Task: estimate the DFT-PBEsol result for the (001) surface of Ta4In [I4/m] (5.2 Å film).
Answer: surface energy per unit area 2.54 J/m2

Q: What does DFT-PBEsol give for a neutral Cu vacancy (V_Cu) (site 2 of 2) in Cu₃SiTe₄ [I4̄2m, no. 121] (supercell size: 32 atoms)?
A: The density of electronic states g(E) within roughly 0.4 eV on either side of the Fermi level is 0.488 states/eV per atom.